Calculated properties

Crystal  Space group  Case  Theory  Volume [Å³ per atom]
PbCd$_2$ZnSe$_4$  Pm, no. 6  +1.2% biaxial strain parallel to (001)  SevenNet-0 (machine-learned potential)  30.6